TlNpF₅ (space group Immm) | r²SCAN | nearest neighbours (Np–F) 2.11 Å | nearest neighbours (Tl–F) 2.71 Å
Rb₃Li₂YF₉ (space group P3̄m1) | HSE | calculated gap of one spin 9.71 eV